First-principles data

Formula & Space group & Case & Method & Remark & Result \\
\hline
Cs$_{2}$SeCl$_{4}$Br$_{2}$ & I4/mmm & under biaxial strain of +3% in the (001) plane, other dimensions fixed & r2SCAN & - & energy relative to the unstrained cell 4.624 meV/atom; mean in-plane stress, positive in tension 0.691 GPa \\
CdHgSeTe & Pm & +1.6% [001] uniaxial strain, lateral dimensions fixed & Stillinger-Weber (force field) & - & energy relative to the unstrained cell 1.847 meV/atom; uniaxial stress, positive in tension 1.185 GPa \\
Sr$_{2}$ZrTiO$_{6}$ & C2/m & (001)-plane biaxial strain: -0.8% & rigid-ion Morse (force field) & - & energy relative to the unstrained cell 1.686 meV/atom; mean in-plane stress, positive in tension -2.550 GPa \\
AlBP2 & P-4m2 & -1% uniaxial strain along [110] & PBEsol+D3(BJ) & - & energy relative to the unstrained cell 0.598 meV/atom; uniaxial stress, positive in tension -1.203 GPa \\
AlB2-type chromium diboride & P6/mmm & (11$\bar{2}$0)-plane biaxial strain: +0.75% & MACE-MPA-0 (machine-learned potential) & - & energy relative to the unstrained cell 1.441 meV/atom; mean in-plane stress, positive in tension 4.009 GPa \\
Hf$_{2}$TiMnAl$_{3}$ & P6mm & uniaxially strained by +1% along [11$\bar{2}$0] & MACE-MPA-0 (machine-learned potential) & - & energy relative to the unstrained cell 0.811 meV/atom; uniaxial stress, positive in tension 1.512 GPa \\
Mg$_{3}$TaN$_{3}$ & Cmcm & (100)-plane biaxial strain: +1% & PBEsol & - & energy relative to the unstrained cell 0.962 meV/atom; mean in-plane stress, positive in tension 1.174 GPa \\
aluminium nitride & P4$_{2}$/mnm & uniaxially strained by -3% along [110] & PBEsol & - & energy relative to the unstrained cell 8.896 meV/atom; uniaxial stress, positive in tension -8.580 GPa \\
BiSbSeTe$_{2}$ & P2/m & uniaxially strained by -1.5% along [010] & rVV10 & - & energy relative to the unstrained cell 1.241 meV/atom; uniaxial stress, positive in tension -0.795 GPa \\
Sn$_{2}$Si$_{3}$Ge$_{3}$ & Pm & uniaxially strained by +2% along [001] & PBEsol & - & energy relative to the unstrained cell 3.482 meV/atom; uniaxial stress, positive in tension 2.308 GPa \\
GeSi$_{7}$ & P3m1 & (10$\bar{1}$0)-plane biaxial strain: -1% & PET-OMAD-S (machine-learned potential) & - & energy relative to the unstrained cell 2.212 meV/atom; mean in-plane stress, positive in tension -1.773 GPa \\
Ga$_{4}$P$_{2}$AsSb & P3m1 & uniaxially strained by -1% along [1$\bar{1}$00] & CAM-B3LYP & - & energy relative to the unstrained cell 0.990 meV/atom; uniaxial stress, positive in tension -1.401 GPa \\
wurtzite zinc monoselenide & P6$_{3}$mc & (10$\bar{1}$0)-plane biaxial strain: -1.5% & PBEsol & - & energy relative to the unstrained cell 3.988 meV/atom; mean in-plane stress, positive in tension -1.788 GPa \\
Ta$_{2}$Se$_{3}$ & P2$_{1}$/m & under biaxial strain of +2.4% in the (100) plane, other dimensions fixed & MACE-MPA-0 (machine-learned potential) & - & energy relative to the unstrained cell 13.41 meV/atom; mean in-plane stress, positive in tension 4.166 GPa \\
Cd$_{4}$Zn$_{2}$SeS$_{3}$Te$_{2}$ & C2 & under biaxial strain of -4.5% in the (001) plane, other dimensions fixed & r2SCAN & - & energy relative to the unstrained cell 44.16 meV/atom; mean in-plane stress, positive in tension -6.489 GPa \\
rhombohedral elemental antimony & - & (11$\bar{2}$0)-plane biaxial strain: +0.5% & SevenNet-l3i5 (machine-learned potential) & - & energy relative to the unstrained cell 0.304 meV/atom; mean in-plane stress, positive in tension 0.303 GPa \\
Sc$_{3}$CuO$_{6}$ & P$\bar{1}$ & (010)-plane biaxial strain: -1.5% & r2SCAN & - & energy relative to the unstrained cell 5.572 meV/atom; mean in-plane stress, positive in tension -5.629 GPa \\
MgZn2S2Te & Imm2 & -2.4% uniaxial strain along [100] & r2SCAN & - & energy relative to the unstrained cell 3.432 meV/atom; uniaxial stress, positive in tension -1.935 GPa \\
HP-bismuth sesquioxide & - & (10$\bar{1}$0)-plane biaxial strain: +0.8% & CHGNet 0.3.0 (machine-learned potential) & - & energy relative to the unstrained cell 0.396 meV/atom; mean in-plane stress, positive in tension 0.471 GPa \\
Ba2Bi2O2S3 & C2/m & -0.75% biaxial strain in the (100) plane & PBEsol & - & energy relative to the unstrained cell 0.643 meV/atom; mean in-plane stress, positive in tension -0.576 GPa \\
KSrRhF6 & P312 & +1.5% biaxial strain in the (11-20) plane & LDA & - & energy relative to the unstrained cell 1.243 meV/atom; mean in-plane stress, positive in tension 0.830 GPa \\
tungstenite (tungsten(IV) sulfide) & P6$_{3}$/mmc & uniaxially strained by -1.5% along [1$\bar{1}$00] & rev-vdW-DF2 & - & energy relative to the unstrained cell 3.093 meV/atom; uniaxial stress, positive in tension -3.582 GPa \\
Cs2ScAlTe4 & C2 & +2% biaxial strain in the (001) plane & r2SCAN & - & energy relative to the unstrained cell 2.213 meV/atom; mean in-plane stress, positive in tension 0.383 GPa \\
AlBN$_{2}$ & P$\bar{4}$m2 & (001)-plane biaxial strain: +2% & PET-OMAD-S (machine-learned potential) & - & energy relative to the unstrained cell 9.557 meV/atom; mean in-plane stress, positive in tension 9.144 GPa \\
GaAl5N6 & P3m1 & -1% uniaxial strain along [0001] & r2SCAN & - & energy relative to the unstrained cell 1.523 meV/atom; uniaxial stress, positive in tension -4.440 GPa \\
TlSiS$_{3}$ & P$\bar{3}$1m & (0001)-plane biaxial strain: +1.5% & r2SCAN+D3(BJ) & - & energy relative to the unstrained cell 4.110 meV/atom; mean in-plane stress, positive in tension 1.885 GPa \\
Ge5Si2C & P3m1 & -1.5% uniaxial strain along [11-20] & HISS & - & energy relative to the unstrained cell 2.273 meV/atom; uniaxial stress, positive in tension -2.596 GPa \\
In2Al2P3As & R3m & +3% biaxial strain in the (0001) plane & PET-OMAD-S (machine-learned potential) & - & energy relative to the unstrained cell 17.80 meV/atom; mean in-plane stress, positive in tension 3.897 GPa \\
L11 PtCu & - & (11$\bar{2}$0)-plane biaxial strain: +4.5% & MEAM (force field) & - & energy relative to the unstrained cell 42.05 meV/atom; mean in-plane stress, positive in tension 10.34 GPa \\
Ag5Sn & P-62m & +2% biaxial strain in the (0001) plane, other dimensions held & r2SCAN & doubtful & energy relative to the unstrained cell 9.126 meV/atom \\
In$_{2}$PAs & P3m1 & under biaxial strain of +2.4% in the (0001) plane, other dimensions fixed & r2SCAN & - & energy relative to the unstrained cell 14.04 meV/atom; mean in-plane stress, positive in tension 3.274 GPa \\
chalcopyrite beryllium silicon nitride & - & (100)-plane biaxial strain: -1.5% & r2SCAN & - & energy relative to the unstrained cell 5.615 meV/atom; mean in-plane stress, positive in tension -7.025 GPa \\